{"formula": "4H-SiC", "sg": "P6_3mc", "case": "C-on-Si antisite neighboring a Cl-on-C substitution, 4H polytype, charge 0, Cs symmetry, atom: the defect's C, with 3 C as neighbours", "xc": "r2SCAN", "on-site force constant (stiffest axis, with all other atoms held) [eV/Å²]": 23.9, "on-site force constant (middle axis, with all other atoms held) [eV/Å²]": 23.4, "on-site force constant (softest axis, with all other atoms held) [eV/Å²]": 11.7}
{"formula": "a-InZnO (In:Zn = 5:1)", "case": "O atom (bonded to 2 In and 2 Zn at 1.91 to 2.22 Å), pristine, quenched model 6", "xc": "LAK on r2SCAN geometries", "remark": "such values missed their lab check; a learned potential made the glass", "quadrupole coupling C_Q of ¹⁷O [MHz]": -2.18}
{"formula": "the aqueous cleavage of the Ti-O bond of Ti(OSiH3)2(OH)-OSiH3 (a cluster model of a silicate of Ti) by HF", "case": "3 further explicit waters, etchant at 1 mol/L, a path on which the metal first binds the new group", "xc": "r2SCAN-D4/SMD//B3LYP-D4", "remark": "this method missed its lab check; includes the metal's uptake of water; the metal may hold too few waters; forms with a further bridge, which can be much lower, were left out", "Gibbs energy of the reactant complex relative to the separated reactants (25 °C) [kJ/mol]": 0.0, "Gibbs energy of the first transition state relative to the separated reactants (Ti-F forms and H transfer, 25 °C) [kJ/mol]": 23.6, "Gibbs energy of the first intermediate relative to the separated reactants (with the bond whole and a new group other than water on the metal, 25 °C) [kJ/mol]": -31.3, "Gibbs energy of the second transition state relative to the separated reactants (H transfer, 25 °C) [kJ/mol]": 3.8, "Gibbs energy of the second intermediate relative to the separated reactants (with the bond whole and a new group other than water on the metal, 25 °C) [kJ/mol]": -5.6, "Gibbs energy of the third transition state relative to the separated reactants (Ti-O breaks, 25 °C) [kJ/mol]": 14.7}
{"formula": "the reaction cyclo[C(CH2)CHCHCHCH]* → cyclo[C(CH)CHCHCHCH]* + H* on Ir(100)", "xc": "r2SCAN+rVV10//rev-vdW-DF2", "remark": "the same calculation in rev-vdW-DF2 missed its lab check", "activation barrier from the adsorbed reactant [eV]": 0.77, "energy of the transition state relative to the gas-phase reactant [eV]": -4.11}
{"formula": "AuAl2", "sg": "Fm-3m", "case": "vacancy-assisted Sn migration, substitutional on the Al site, paired with V_Al", "xc": "PBEsol on r2SCAN geometries", "remark": "the same calculation in r2SCAN missed its lab check", "activation energy of diffusion at a fixed vacancy concentration [eV]": 0.63}
{"formula": "alpha-quartz SiO2(0001) carrying 9.7 geminal silanols per square nanometre", "case": "band of the bend of OH bonded to Si (mixed with the rock of CH3 bonded to Si; the lower in wavenumber of 2 such; one mode per cell) at the reacting site after the step O-H* + SiMe3(NMe2) → O-SiMe3* + HNMe2, computational cell 1.4 nm² in area", "xc": "rev-vdW-DF2", "remark": "such values missed their lab check in r2SCAN+rVV10; the product may have lower forms", "harmonic wavenumber [cm-1]": 839}
{"formula": "H migration at Rh(100) (toward the bulk)", "case": "surface → subsurface (0–2.15 Å) step for the most weakly bound of 10.4 H nm⁻² (6/cell), between the most stable sites of each, other adatoms on the surface, no tunneling", "xc": "rev-vdW-DF2 + harmonic transition-state theory", "remark": "not checked against measurements; the saddle leads to a state with another adatom moved", "log10 of the rate constant in s⁻¹ (200 °C)": 1.0, "log10 of the rate constant in s⁻¹ (300 °C)": 3.1, "log10 of the rate constant in s⁻¹ (400 °C)": 4.6}
{"formula": "heterostructure of SiO2 on 4H-SiC with (11-20) substrate orientation", "case": "Si atom (bonded to 2 O at 1.64 to 1.66 Å, 1 C at 1.97 Å and 1 Si at 2.52 Å; 1.3 Å from the defect's centre; 0.8 Å into the amorphous SiO2 from the interface) at an O vacancy with added H (charge -1; 0.8 Å into the amorphous SiO2 from the interface) in a stack", "xc": "r2SCAN ΔSCF on HSE06 geometries", "remark": "atoms' shifts narrowly missed their lab check; one small model of the interface; its carriers may lie in a trap of the stack's own; the passivant doesn't stay bonded at the defect; the frozen core made Si's shifts 12% too large in test molecules; includes this model's interface dipole", "core-level Si 2p binding-energy shift (relative to the mean line inside the 4H-SiC without the defect) [eV]": 0.23}